[r²SCAN] Al3Ga2O8(111) slab in C2/m, no. 12: r²SCAN adsorption energy E_ads of molecularly adsorbed CH4 = -0.11 eV
[r²SCAN] Chevrel-phase AgMo6S8(11-20) slab: r²SCAN adsorption energy E_ads of molecularly adsorbed CH4 = -0.26 eV